DFT results

Formula & Space group & Functional & DOS near E_F (about ±0.4 eV) [states/eV per atom] \\
\hline
Ga3Zr5HfN3 & Cm & HSEsol & 0.303 \\